When phosphorus in an interstitial position (Pᵢ) in rhombohedral O₆Pb₂TiZr in R3m, rhombohedral (μi = μi(pure element) for every species) is calculated with HSE (remark: a lower state may be missing; an unsure finite-size correction; not checked against measurements), the formation energy with Fermi level in mid gap is 0.60 eV. When a K atom occupying a Zn lattice site in MgZn7Se8 in F-43m, No. 216 (ordered compound, not a random alloy, Wyckoff site 4b, 4 × Se at d_avg = 2.47 Å) is calculated with r²SCAN, the Bader charge of the K atom (defect charge -1) is 0.76 e. When OH⁻(aq) with N(CH₃)₄⁺(aq) cleaving the Si-Si bond of SiF-Si at a corner of a ten-atom silicon cluster capped with H modelling a (111) surface (associative mechanism, 3 additional explicit waters, preformed etchant complex at 1 mol/L) is calculated with PBE0-D3(BJ)/SMD//B3LYP-D4 (remark: this method missed its lab check), the Gibbs energy barrier at 25 °C (largest rise from the reactants or any minimum reached first) is 44.3 kJ/mol and the log10 of the Eyring rate per bond in s⁻¹ (25 °C, 1 mol/L of preassociated etchant) is 5.0. We ran LAK ΔSCF on r2SCAN geometries on an O atom (of a hydroxyl; neighbours Ga at 2.00 Å (which has 5 O), In at 2.22 Å (6 O), In at 2.32 Å (5 O); H at 0.991 Å; 0.99 Å from the defect) at interstitial H (charge +1; as a hydroxyl; nearest metals Ga at 2.5 Å, Ga at 2.6 Å, In at 2.8 Å, Ga at 2.8 Å and In at 2.9 Å) in amorphous InGaO_x (In/Ga = 1/5) (remark: a learned potential made the glass; without the cell's charged background, about 0.2 eV higher per unit of positive charge) and found that its core-level O 1s binding-energy shift (relative to its element's mean in the defect-free film) is 1.12 eV. When a surface Al atom (bonded to H and 3 N; 1.9 Å below the adsorbate-free surface's top heavy atom) beside intact adsorbed SiH4 on AlN(0001) with a 3:4 ratio of adsorbed F to top-layer Al (adsorption density 1.00 nm⁻²) is calculated with PBEsol ΔSCF on r2SCAN+rVV10 geometries (remark: its lab check passed, but had no case like this; the slab has an unscreened polarization field; the slab's own field lowers the top's lines by roughly 0.55 eV against the substrate's; a bond of the surface opens), the core-level Al 2p3/2 binding-energy shift (relative to the substrate's own line) is 0.24 eV. We ran RPBE//rev-vdW-DF2 on the reaction Ti(NH3)Cp2* → Ti(NH2)Cp2* + H* on N/Ti-terminated TiN(100) (remark: the barrier may be far too high, as the path may not begin at the reactant's lowest pose) and found that its activation barrier from the adsorbed reactant is 0.72 eV. When the reaction SiH3CH3* → CH3* + SiH3* on Ni-terminated δ-Ni2Si(100) (axes b < a < c) precovered with 2.9 PF3 per nm² (1.05 nm² cell) is calculated with harmonic transition-state theory on RPBE//rev-vdW-DF2 (remark: the layer rearranges into a higher form than its reference, and a lower one may exist; the barrier may be too high, as the path starts above the reactants' lowest state), the log10 of the backward rate constant in s⁻¹ (300 °C, per site at unit coverages) is 2.1. We ran r2SCAN+rVV10 on vacancy-compensated Ho-doped HfO₂ (monoclinic, P21/c) with 6.25% Ho on cation sites and 1.56% vacancies on O sites (zero pressure, one Hf₃₀Ho₂O₆₃ SQS) (remark: not checked against measurements) and found that its Hill bulk modulus is 198 GPa and its Hill shear modulus is 98 GPa. We ran PBEsol on HSE06 geometries on a complex of a lattice vacancy and a substitutional magnesium dopant (Va_{C}–Mg_{C}) in cubic diamond (C) (charge -3, spin 1/2, about Ci symmetry, nucleus: Mg with 6 C at 2.05 to 2.07 Å, part of the defect, 2.06 Å from the atom with the most spin) (remark: not a gapped ground state in this method; the isotropic part lacks core polarization) and found that its isotropic ²⁵Mg hyperfine coupling a is 4.14 MHz and its axial ²⁵Mg hyperfine coupling b (A∥ = a + 2b) is -0.17 MHz. We ran HSE06 ΔSCF on r2SCAN+rVV10 geometries on a C atom (in C11H24HfN3; bonded to 3 H and N; C-N 1.47 Å; one of 2 alike) of reacted HfCp(NMe2)3 (turned into C11H24HfN3 (with H from the slab, on Hf and O)) on HfO₂(001) (monoclinic, hydroxylated, bridging OH at 7.6 nm⁻²) (adsorption density 0.95 nm⁻²) (remark: not checked against measurements; other products may be lower) and found that its core-level C 1s binding-energy shift (relative to C bonded to 3 H and N in gaseous HfCp(NMe2)3) is -0.33 eV. When a complex of an oxygen self-interstitial and a hafnium atom occupying an indium lattice site (Oᵢ–Hf_{In}) in bixbyite In₂O₃ (charge -1, C1 symmetry, local vibrational mode: the highest of 5) is calculated with PBEsol at r2SCAN's lattice (remark: its lab check passed, but had no case like this), the harmonic wavenumber (80-site cell, one k-point) is 737 cm-1. When IrF₆ on B-precovered Ir(111) (21.3 B/nm²) (cell cross-section 1.03 nm^2) is calculated with optB88-vdW//rev-vdW-DF2 (remark: the same calculation in rev-vdW-DF2 missed its lab check on clean surfaces; the surface itself rearranges; an adsorbed state may be short-lived; the search may have missed a lower arrangement of the layer), the adsorption energy (negative if bound) is -4.93 eV and the change in adsorption energy from the clean surface (positive if weaker) is -2.41 eV. We ran optB86b-vdW on r2SCAN geometries on Si migration by the vacancy mechanism in RuTi in Pm-3m (on Ru's site, paired with a vacancy of Ru) (remark: not checked against measurements; a structure wasn't relaxed in its final electronic state) and found that its solute-vacancy binding energy (positive if they attract) is 0.19 eV. We ran HSE06 on r2SCAN+rVV10 geometries on tetragonal (P42/nmc) Hf0.75Zr0.25O2 with Ba on 6.25% of the cation sites and compensating vacancies on 3.12% of the O sites (stress-free, one quasi-random Hf23Zr7Ba2O62 cell) (remark: not checked against measurements; the tetragonal cell is distorted, and is tetragonal only on average) and found that its calculated band gap (counting any defect levels) is 5.6 eV. We ran r2SCAN+rVV10 on one HF molecule in borosilicate glass with a 4:15 molar ratio of boron to silicon (model composition Si₃₀B₈O₇₂) (at one cell's bottleneck, in a ring of 6 Si, 2 B and 8 O atoms, centred 2.03 Å from the nearest atom of the undisturbed glass, closest contact H to O 1.54 Å, at the transition state) (remark: the glass is a bond-switching model) and found that its Bader charge of the molecule is -0.05 e, its bond length in the molecule is 0.958 Å, its largest displacement of an atom of the glass is 0.43 Å and its strain energy of the glass is 0.36 eV. When gaseous MnBr2 (name: manganese dibromide) is calculated with binary-encounter-Bethe (BEB) theory on G0W0 levels//ωB97X-D3(BJ) (remark: not checked against measurements), the peak total electron-impact ionization cross section is 11.9 Å² and the electron energy at the peak of the ionization cross section is 65 eV. We ran r²SCAN on an interfacial O-vacancy–2H complex at the Al₂O₃/In₀.₅Ga₀.₅As(001) interface with As termination (1.0 Å from the upper As-terminated (001) face of In₀.₅Ga₀.₅As, interface 1, into amorphous Al₂O₃) (remark: one site in one model; this method missed its lab check) and found that its As-H bond length (charge state 0) is 1.496 Å, its harmonic As-H stretch wavenumber (charge state 0) is 2285 cm-1, its anharmonic As-H stretch wavenumber (charge state 0) is 2213 cm-1, its harmonic As-D stretch wavenumber (charge state 0) is 1627 cm-1 and its anharmonic As-D stretch wavenumber (charge state 0) is 1590 cm-1. When a chromium atom occupying a tin lattice site (Cr_{Sn}) in rutile O₂Sn in P4₂/mnm, tetragonal (spin-polarized, total moment 2 μB at charge state +2 and 1 μB at charge state +1) is calculated with DD-r2SCAN (remark: the spin is unsure; such barriers missed their lab check, and real ones can be far lower), the Marcus capture barrier (electron capture at charge +2) is 0.59 eV, the classical capture barrier from the configuration-coordinate curves (hole capture at charge +1) is 0.02 eV and the Marcus capture barrier (hole capture at charge +1) is 0.02 eV. When a proton bound to O at the head-to-tail 90° domain wall on (011) in polar orthorhombic (Pca21) Hf0.5Zr0.5O2 (a twin that exchanges b and c, by the operation (a,c,b), cations ordered in planes that alternate along a, charge +1, defect at (0.25, 0.75, 0.75) of the non-polar parent's cell, 3-fold O site, one defect per 75 Å² of wall) is calculated with PBEsol on r2SCAN+rVV10 geometries (remark: not checked against measurements; the periodic cell distorts the wall's potential step; the wall slides freely from some places; the wall is held partway through a step, so it depends on the defects' spacing; uncorrected for its images' field, which can attract the wall), the binding energy to the wall (positive if they attract) is 0.278 eV. We ran G0W0@ωB97X-D3(BJ)//ωB97X-D3(BJ) on gaseous CoF2(NH2) (name: amidodifluorocobalt) (remark: not checked against measurements) and found that its binding energy of occupied level 1 (counted from the highest, with levels of like energy grouped) is 10.9 eV, its binding energy of occupied level 2 (counted from the highest, with levels of like energy grouped) is 11.4 eV, its binding energy of occupied level 3 (counted from the highest, with levels of like energy grouped) is 11.7 eV, its binding energy of occupied level 4 (counted from the highest, with levels of like energy grouped) is 12.1 eV, its binding energy of occupied level 5 (counted from the highest, with levels of like energy grouped) is 12.9 eV and its binding energy of occupied level 6 (counted from the highest, with levels of like energy grouped) is 13.5 eV. We ran r²SCAN on Hf on Si's site at the 90° Shockley partial in Si in Fd-3m (Burgers vector 1/6⟨112⟩, line along ⟨110⟩, glide plane (111), core structure: glide set, with the double-period reconstruction, one defect per 15.4 Å of line) (remark: this method missed its lab check) and found that its binding energy to the dislocation (positive if they attract, charge 0) is 1.18 eV. We ran HISS on a complex of a vacant nitrogen site and a hafnium atom occupying a silicon lattice site (Va_{N}–Hf_{Si}) in β-N₄Si₃ (N site with Si coordination number 3 and average bond distance 1.73 Å, supercell moment 1 μB for charge +2, 0 μB for charge +1) (remark: one charge is never the lowest (negative U); such values missed their lab check) and found that its relaxation energy (charge +2, from the geometry of charge +1) is 1.46 eV and its relaxation energy (charge +1, from the geometry of charge +2) is 1.72 eV. We ran r²SCAN on a ruthenium atom occupying an aluminum lattice site (Ru_{Al}) in cubic AlOs in Pm-3m, cubic (remark: not checked against measurements) and found that its solution energy (against bulk Ru and bulk Al) is 1.77 eV. We ran rev-vdW-DF2 on the band of the C-C stretch of CH bonded to two C and Ru (mixed with the bend of CH bonded to two C and Ru; scissor of CH2 bonded to two C; one mode per cell) at the reacting site after the step Ru(chd)(CO)3 → Ru(chd)(CO)2* + CO (chd = 1,3-cyclohexadiene) on α-Al₂O₃(0001) (hydroxylated, bridging OH: 15.3 nm⁻²) (supercell cross-section 1.4 nm²) (remark: such values missed their lab check in r2SCAN+rVV10; the product may have lower forms) and found that its harmonic wavenumber is 1433 cm-1.